Computed values

r²SCAN run on Li2RhF6 (P42/mnm) finished: ab-plane hole mass = 5.1 m_0